Q: What does BEEF-vdW give for ordered Hg0.75Cd0.25Te (Pc)?
A: The formation energy is -0.14 eV/atom.

Q: What does HSE06 give for NaSrGaF6 (P312)?
A: The formation energy is -3.28 eV/atom.

Q: What does PET-OMAD-S (machine-learned potential) give for Sr2Au3Al6 (P-62m)?
A: The formation energy is -0.52 eV/atom.

Q: What does r²SCAN give for BaSrZn6In (P3m1)?
A: The formation energy is -0.22 eV/atom.

Task: estimate the r²SCAN result for ordered Sn0.6Ge0.4Se2 (C2/m) (remark: doubtful: it includes the strain energy of another functional's geometry).
Answer: formation energy -0.30 eV/atom

Task: estimate the PET-OMat-S (machine-learned potential) result for ordered Li3PTe3.5Se0.5 (Pm).
Answer: formation energy -0.52 eV/atom

Q: What does PBEsol give for ThFe2Ge2 (I4/mmm)?
A: The formation energy is -0.56 eV/atom.

Task: estimate the r²SCAN result for Co2Al3Si (Fd-3m).
Answer: formation energy -0.46 eV/atom

Q: What does SevenNet-l3i5 (machine-learned potential) give for MgLa2P2 (P4/mbm)?
A: The formation energy is -1.13 eV/atom.

Task: estimate the PET-OMat-S (machine-learned potential) result for NbW6CN6 (P3m1).
Answer: formation energy -0.37 eV/atom

Task: estimate the HSE06 result for Ca2GeO4 (Fddd).
Answer: formation energy -2.62 eV/atom

Q: What does LDA give for TiCoAl (Cmcm) (remark: doubtful: it includes the strain energy of another functional's geometry)?
A: The formation energy is -0.53 eV/atom.

Q: What does PET-OMAD-S (machine-learned potential) give for LaHg2 (P6/mmm) (remark: doubtful: it relaxed to a cell whose proportions differ from the given one's by over 8%)?
A: The formation energy is -0.63 eV/atom.

Task: estimate the SevenNet-l3i5 (machine-learned potential) result for Ce4TeSe3Cl4 (I4mm).
Answer: formation energy -1.91 eV/atom

Q: What does HSE06 give for U2N2Te (I4/mmm) (remark: doubtful: it includes the strain energy of another functional's geometry)?
A: The formation energy is -1.79 eV/atom.

Task: estimate the SG4 result for Ta2W3 (R-3m) (remark: doubtful: it includes the strain energy of another functional's geometry).
Answer: formation energy -0.11 eV/atom

Task: estimate the r²SCAN result for LiAg4Cu (Amm2).
Answer: formation energy 0.01 eV/atom

Task: estimate the PBEsol result for EuCo2P2 (I4/mmm).
Answer: formation energy -1.03 eV/atom

Q: What does PBEsol give for Sc5SiS5 (C2/m)?
A: The formation energy is -1.79 eV/atom.

Q: What does PBEsol give for Y2CrCo2Al (C2/m)?
A: The formation energy is -0.12 eV/atom.

Q: What does r²SCAN give for CuIrS2 (R-3m)?
A: The formation energy is -0.40 eV/atom.

Q: What does SevenNet-0+D3(BJ) (machine-learned potential) give for a sheet of Sn3Pt2S10 (C2/m) (1 layer)?
A: The formation energy is -0.40 eV/atom.

Task: estimate the AM05 result for SrFe2O6 (P-31m) (remark: doubtful: it includes the strain energy of another functional's geometry).
Answer: formation energy -1.55 eV/atom

Q: What does r²SCAN+D3(BJ) give for a two-dimensional (2D) nanosheet of ordered WS1.5Te0.5 (C2/m) (1 ML)?
A: The formation energy is -0.65 eV/atom.

Task: estimate the BEEF-vdW result for a two-dimensional (2D) nanosheet of ZrReS4 (C2/m) (1 ML) (remark: doubtful: it includes the strain energy of another functional's geometry).
Answer: formation energy -0.88 eV/atom

Q: What does r²SCAN give for Ta6V7 (R-3m)?
A: The formation energy is -0.09 eV/atom.

Q: What does r²SCAN give for RhIn2 (I4/mcm) (remark: doubtful: it includes the strain energy of another functional's geometry)?
A: The formation energy is -0.40 eV/atom.

Q: What does BEEF-vdW give for TlAsTe2 (R3m) (remark: doubtful: it includes the strain energy of another functional's geometry)?
A: The formation energy is -0.10 eV/atom.

Q: What does PET-MAD-S 1.6 (machine-learned potential) give for Cs2GeF2Br4 (I4/mmm)?
A: The formation energy is -1.90 eV/atom.

Q: What does PBEsol give for In3Ga4Ge2 (P-62m)?
A: The formation energy is 0.05 eV/atom.

Q: What does PET-OMAD-S (machine-learned potential) give for MgIn8 (I4/mmm) (remark: doubtful: it relaxed to a cell whose proportions differ from the given one's by over 8%)?
A: The formation energy is -0.02 eV/atom.

Task: estimate the PET-OMat-S (machine-learned potential) result for NpAl4 (Imma) (remark: not the ground state).
Answer: formation energy -0.11 eV/atom